r2SCAN+rVV10 predicts that the reaction O-H* + Ru(EtCp)2 → O-Ru(EtCp)* + EtCpH (Ru(EtCp)2 = bis(ethylcyclopentadienyl)ruthenium) at a full inhibitor layer of benzoic acid (bound by PhCOOH + OH* → C7H5O2* + H2O; 0.7 per nm²) on methylated amorphous SiO2 as a model for SiOCH, with 2.8 Si–CH3 nm⁻² and 1.4 OH nm⁻² (cell footprint 1.45 nm²) (remark: an unconfirmed saddle; one patch of a glass that a learned potential made; the slab may have a lower form) has a reacting H-C distance at the transition state of 1.36 Å, a reacting Ru-O distance at the transition state of 2.17 Å, a reacting O-H distance at the transition state of 1.26 Å, a reacting Ru-C distance at the transition state (shortest of 5) of 2.16 Å and a reacting Ru-C distance at the transition state (longest of 5) of 2.97 Å.